Computed values

SiBr3N(CH3)2 adsorbed on Si-terminated tetragonal MoSi2(112) was studied in detailed balance with unit sticking on r²SCAN+rVV10//rev-vdW-DF2 (remark: the same calculation in rev-vdW-DF2 missed its lab check on binding energies), where its log10 of the desorption rate constant in s⁻¹ at 200 °C equals 8.1, its log10 of the desorption rate constant in s⁻¹ at 300 °C equals 9.9 and its log10 of the desorption rate constant in s⁻¹ at 400 °C equals 11.2.